| crystal | symmetry | functional | result |
|---|---|---|---|
| tetragonal sodium thioantimonate | - | HSE06 hybrid DFT | calculated min. direct gap 3.12 eV |
| CuFeSe2 | I-42d | r2SCAN meta-GGA | calculated min. direct gap 0.64 eV |
| ZnBaOTe | Cmcm | HSEsol | calculated min. direct gap 2.47 eV; ρ$_{calc}$ 6.33 g/cc; energy relative to competing phases 89 meV/atom |
| Ru$_2$Sr$_3$O$_7$F$_2$ | P2/c | r2SCAN meta-GGA | calculated min. direct gap 0.76 eV |